LaNi<sub>2</sub>SiGe in I4mm was studied in SevenNet-0 (machine-learned potential), where its formation energy per atom equals -0.76 eV/atom.

In<sub>4</sub>GaAs<sub>5</sub> in Imm2 was studied in PBE (remark: doubtful: it includes the strain energy of another functional's geometry), where its formation energy per atom equals -0.24 eV/atom.